Simulation summary

RhSi (space group Pnma), vacancy-mediated Ir diffusion, starting from Ir on Si's site and a vacancy of Si, whose lowest pair has Ir moved to Rh's site, axes b < a < c by r²SCAN => Bader charge of Ir (at the transition state) -0.77 e, magnetic moment of Ir (at the transition state) 0 μB, relaxation volume (at the transition state) 3.3 Å³, shortest Ir-Si distance (at the transition state) 2.23 Å, shortest Ir-Rh distance (at the transition state) 2.56 Å
CoSi2 (space group Fm-3m), Ir on Co's site by r²SCAN => Bader charge of Ir -2.63 e, magnetic moment of Ir 0 μB, relaxation volume 8.0 Å³, shortest Ir-Si distance 2.43 Å
excess Ir atom in non-crystalline CaMgSi2O6, charge +1, mean over cells by r²SCAN (remark: a learned potential made the glass) => Bader charge of Ir (at the transition state of migration) 0.36 e, net spin moment (at the transition state of migration) 0.0 μB, distance from Ir to its nearest atom (at the transition state of migration) 1.98 Å, strain energy of the glass (at the transition state of migration) 3.12 eV
pristine copper (111) substrate, Ir atom (bonded to 5 C, and to 4 Cu of the surface) of intact adsorbed (1,3-cyclohexadiene)(methylcyclopentadienyl)iridium, coverage 0.67 per nm² by r2SCAN on r2SCAN+rVV10 geometries (remark: partly dissociated, with a bond stretched by over 18%) => Bader charge of Ir (ground state) 0.14 e, Bader charge of Ir (with the core hole, counting its charge) -0.04 e, adsorbate's gain of Bader electrons with the core hole (which overstates the charge transfer) 1.02
excess Ir atom in non-crystalline ZrSiO4, charge 0, mean over cells' lowest sites by r²SCAN (remark: a learned potential made the glass) => Bader charge of Ir 0.19 e, net spin moment 1 μB
pristine iridium (111) substrate, surface Ir atom (bonded to 9 Ir, and to Al of the adsorbate; level with the adsorbate-free surface's top heavy atom) beside the adsorbed product of the step AlHMe2 → AlMe2* + H*, coverage 0.98 per nm² by r2SCAN on r2SCAN+rVV10 geometries (remark: the product may have lower forms) => Bader charge of Ir (ground state) -0.53 e, Bader charge of Ir (with the core hole, counting its charge) -0.63 e
excess Ir atom in non-crystalline Hf2Si2O5N2, charge -1, mean over cells' lowest sites by r²SCAN (remark: a learned potential made the glass) => Bader charge of Ir -0.47 e, net spin moment 0.0 μB
excess Ir atom in non-crystalline MgAl2O4, charge 0, mean over cells by r²SCAN (remark: a learned potential made the glass) => Bader charge of Ir (at the transition state of migration) -0.42 e, net spin moment (at the transition state of migration) 1 μB, distance from Ir to its nearest atom (at the transition state of migration) 1.96 Å, strain energy of the glass (at the transition state of migration) 3.33 eV
Ru (space group P63/mmc), vacancy-mediated Ir diffusion, on Ru's site, paired with a vacancy of Ru by r²SCAN => Bader charge of Ir (in the lowest state) -0.43 e, magnetic moment of Ir (in the lowest state) 0 μB, relaxation volume (in the lowest state) -3.6 Å³, shortest Ir-Ru distance (in the lowest state) 2.64 Å